Computed values

## bare Co(0001) substrate, ordered monolayer of the carboxylic acid C12H24O2 (R-COOH → RCOO* + ½ H2, R = undecyl), areal density 4.76 nm⁻², 1-molecule supercell
rev-vdW-DF2 results
remark: not checked against measurements
reaction energy per molecule (from the uncoated surface and the gas, negative if favourable): -1.90 eV
reaction energy per area (from the uncoated surface and the gas, negative if favourable): -9.1 eV/nm²
work function of the uncoated surface: 5.23 eV

## HCl-mediated Si–N bond cleavage in the SiF3-N(SiH3)2 cluster model of SiN_x in water, associative route in 1 M pre-associated etchant with 3 extra explicit solvent waters
ωB97M-V/C-PCM//B3LYP-D4 results
remark: this method missed its lab check; ωB97M-V's Si-N barriers are far below those from measured etch rates
Gibbs energy barrier at 25 °C (largest rise from the reactants or any minimum reached first): 65.4 kJ/mol
log10 of the Eyring rate per bond in s⁻¹ (25 °C, 1 mol/L of preassociated etchant): 1.3

## Cl-substituted H:Si(100)-(2×1) (3.4 Cl/nm² replacing H, originally one H per dimer atom), recoil ejection of SiCl from the surface, 1.18 nm² cell, 0 K, one simulation of a 10.13 eV kick along the outward normal to the whole SiCl unit, which is anchored by 3 Si-Si bonds and whose Si sits 1.96 Å below the top atom
r²SCAN molecular dynamics results
greatest force pulling the SiCl back: 4.95 eV/Å
rise of the SiCl at the greatest force: 1.18 Å
angle of its flight from the normal (as the SiCl comes clear): 22 degrees
kinetic energy of its lateral motion (as the SiCl comes clear): 0.13 eV
kinetic energy of its rotation and vibration (as the SiCl comes clear): 0.30 eV
kinetic energy of the slab (as the SiCl comes clear): 1.14 eV

## clean molybdenum (110) surface, reaction GaMe3 → C3H8Ga* + H* (by C-H scission; GaMe3 = trimethylgallium), 1.12 nm² surface unit cell
r²SCAN+rVV10 results
C-H distance at the transition state (a bond that the reaction breaks): 1.64 Å
lower bound on the transition state's imaginary frequency: 874 cm-1

## adsorbate-free Ru(0001), band of the Ru-O stretch of O bonded to Mo and Ru (one mode per cell) at the reacting site after the step MoO2Cl2 → MoOCl2* + O*, 1.0 nm² supercell
rev-vdW-DF2 results
remark: the product may have lower forms
mean length of the stretching bonds: 2.110 Å

## gaseous GaBr3(SMe2), name: tribromo(dimethyl sulfide)gallium
ωB97X-D3(BJ) results
zero-point energy: 2.217 eV

## OH-terminated m-HfO2(-111) (terminal OH: 2.3 nm⁻², bridging OH: 2.3 nm⁻²), surface Hf atom (bonded to 6 O, and to As of the adsorbate; 1.9 Å below the adsorbate-free surface's top heavy atom) beside intact adsorbed AsH3, surface concentration Γ = 0.76 nm⁻²
HSE06 ΔSCF on r²SCAN+rVV10 geometries results
remark: its lab check passed, but had no case like this; less sure for a transition metal in a compound
core-level Hf 4f7/2 binding-energy shift (relative to the substrate's own line): 0.10 eV

## ZnInGaO4 (IGZO) in R3m, #160, Er-on-Ga substitution (Er_Ga), ordered structural model, uncharged defects at 1 × 10²⁶ m⁻³, orientation-averaged
r²SCAN + T-matrix and Boltzmann transport results
remark: this method missed its lab check; the real, disordered material conducts heat much less well
lattice thermal conductivity at 200 K: 32.5 W/(m K)
lattice thermal conductivity at 400 K: 14.7 W/(m K)
lattice thermal conductivity at 600 K: 9.71 W/(m K)

## interface between bcc Mo(110) and CsCl-structured OsSi(110), bottom-to-top order, 11:6 surface-cell match, maximum strain 1.4%, 9° twist between close-packed rows of successive crystals
PBEsol + Landauer transport results
remark: the same calculation in r2SCAN missed its lab check on sharp joins of pure metals; an idealized interface
specific resistance: 3.13 fΩ m²
mean electron reflection probability (incident from the lower Mo): 82.4 %
mean electron reflection probability (incident from the upper OsSi): 51.7 %
Landauer conductance per area: 0.2144 ×10¹⁵ S/m²

## amorphous multicomponent oxide with In, Ga and Zn cations in a mole ratio of 3:1:1, O atom (bonded to 2 In and 2 Zn; 3.45 Å from the defect) at interstitial H (charge -1; as a hydroxyl; nearest metals Ga at 2.4 Å, Zn at 2.7 Å, Ga at 2.8 Å, Zn at 2.8 Å and Zn at 3.0 Å)
HSE06 on r²SCAN geometries results
remark: such values missed their lab check; a learned potential made the glass; it may ionize in a larger cell; metals trap two of the electrons, and in HSE06 such forms are almost never as stable as charge +1; includes a lasting rearrangement of the glass
quadrupole coupling C_Q of ¹⁷O: -1.52 MHz

## t-phase HfO2 (P42/nmc) with 12.5% Tb (cation-site basis) and 3.12% compensating O vacancies (O-site basis), unstressed, disorder represented by a single Hf28Tb4O62 quasirandom cell
PBEsol results
remark: not checked against measurements; the tetragonal cell is distorted, and is tetragonal only on average; 4f levels left out
computed band gap (counting any defect levels): 4.28 eV

## TeOF2⁻ + O dissociation channel of electron attachment to an isolated TeO2F2 molecule
PBE0-D3(BJ)//ωB97X-D3(BJ) results
remark: not checked against measurements
thermochemical threshold energy at 0 K: -0.38 eV